DFT results

1. the aqueous cleavage of the Si-O bond of SiF2-O in the ring SiF2O(SiH2O)4 (a cluster model of SiO2) by water, 3 further explicit waters, in pure water, associative path: ωB97M-V/C-PCM//B3LYP-D4 (remark: this method missed its lab check) ΔGRC relative to isolated reactants (T = 25 °C) 19.7 kJ/mol, G(TS1) − G(separated reactants) for Si–O formation at 25 °C 42.4 kJ/mol, relative Gibbs energy of intermediate 1 (adduct, 25 °C, separated reactants = 0) 24.7 kJ/mol, G(INT2, adduct) − G(separated reactants) at 25 °C 51.2 kJ/mol, G(INT3, adduct) − G(separated reactants) at 25 °C 45.4 kJ/mol, relative Gibbs energy of the post-reaction complex (25 °C, separated reactants as zero) 29.2 kJ/mol
2. gas-phase dissociative electron attachment e⁻ + GaH2(SMe) → GaH2⁻ + SMe: PBE0-D3(BJ)//ωB97X-D3(BJ) (remark: not checked against measurements) thermochemical reaction threshold ΔE(0 K) 2.37 eV
3. monoclinic HfO₂(1̄11) hydroxylated to 2.3 bridged and 2.3 terminal OH groups/nm², C atom (bonded to 3 H and C; one of 3 alike) of intact adsorbed tBuCOOH, at a coverage of 0.76/nm²: r2SCAN ΔSCF on r2SCAN+rVV10 geometries (remark: not checked against measurements; at best metastable, as a reacted form is lower) core-level C 1s binding-energy shift (relative to C bonded to 3 H and C in gaseous tBuCOOH) -0.75 eV, initial-state part of the C 1s shift (relative to C bonded to 3 H and C in gaseous tBuCOOH) 0.34 eV, final-state (screening) part of the C 1s shift (relative to C bonded to 3 H and C in gaseous tBuCOOH) -1.09 eV
4. Ca-substituted polar orthorhombic HfO₂ with Ca on 3.12% of cation sites and 1.56% of the O sites vacant to compensate it, (111)-oriented film at +3% epitaxial strain, biaxial, one Hf₃₁CaO₆₃ special quasirandom structure, uniform switching through the t-phase: r2SCAN+rVV10 (remark: this method missed its lab check; the tetragonal structure is no minimum here, so the path may pass by others; real films switch at far lower fields) intrinsic coercive field from max. dE/dP along the path, forward switching 8.5 MV/cm, intrinsic coercive field from the maximum slope of the switching path, backward 11.4 MV/cm
5. carbon in Fd3̄m, substitutional cadmium atom (Cd_C), q = +1, S = 3/2, without phonon–carrier scattering, n_def = 1×10²⁰ cm⁻³: r2SCAN + T-matrix and Boltzmann transport (remark: this method missed its lab check on dopants that give free carriers; leaves out scattering by the defect's spin or reorientation) mean inverse phonon lifetime at 4 THz from defect-induced force-constant changes alone 0.45 ns⁻¹, mean inverse phonon lifetime at 6 THz from defect-induced force-constant changes alone 2.6 ns⁻¹, mean inverse phonon lifetime at 8 THz from defect-induced force-constant changes alone 11 ns⁻¹, mean inverse phonon lifetime at 12 THz from defect-induced force-constant changes alone 310 ns⁻¹, mean inverse phonon lifetime at 16 THz from defect-induced force-constant changes alone 130 ns⁻¹, mean inverse phonon lifetime at 24 THz from defect-induced force-constant changes alone 110 ns⁻¹
6. α-cristobalite SiO2(101) with 4.9 single silanols per nm², band of the Si-O stretch of OH bonded to Hf and Si (mixed with the motion of the slab's own bonds; one mode per cell) at the reacting site after the step O-H* + HfBr4 → O-HfBr3* + HBr, 1.6 nm² cell: rev-vdW-DF2 (remark: such values missed their lab check in r2SCAN+rVV10; the product may have lower forms; less sure, as it couples to atoms that were held) harm. freq. 795 cm^-1
7. gas-phase protolysis Ni(CH2CHCH2)Cp + CH3OH → Ni(CH3O)Cp + CH3CHCH2: ωB97X-D3(BJ) entropy of activation at 298 K and 1 bar relative to the separated reactants on the triplet path -132.9 J/(mol K), ΔZPVE from separated reactants to the transition state on the triplet PES -12.7 kJ/mol
8. ligand redistribution MoI₄(g) + SiH₂Cl₂(g) → MoClI₃(g) + SiH₂ClI(g): transition-state theory with Eckart tunneling on PW6B95-D3(BJ)//ωB97X-D3(BJ) (remark: not checked against measurements) log10 k_HPL at 100 °C (k in cm³/molecule/s) -25.4, log10 k_HPL at 200 °C (k in cm³/molecule/s) -23.1, log10 k_HPL at 300 °C (k in cm³/molecule/s) -21.6, log10 k_HPL at 400 °C (k in cm³/molecule/s) -20.5